Al₃Ru₄Si (Im3̄m, no. 229)
functional: DFT-r2SCAN
remark: doubtful: it includes the strain energy of another functional's geometry
energy relative to the composition-weighted average of RuAl and RuSi in their Pm3̄m forms: -48.68 meV/atom

Ru2AlSi (P4/mmm)
functional: PET-OMAD-S (machine-learned potential)
remark: doubtful: the cell and its end members may not have kept one structure
energy relative to the composition-weighted average of RuAl and RuSi in their Pm3̄m forms: -62.80 meV/atom